DFT results

According to r2SCAN, the 121Sb Mössbauer spectrum of SrPd4SbP2 [P4/mmm] has a Sb IS vs. InSb of 1.50 mm/s, a quadrupolar coupling constant at the Sb nucleus of -3.02 mm/s, a V$_{zz}$ at the Sb nucleus of 6.89 ×10²¹ V/m² and an EFG asymmetry (Sb) of 0.00.
According to r2SCAN, CuMgP4O12 [C2/c] has a C$_{46}$ of -1.5 GPa.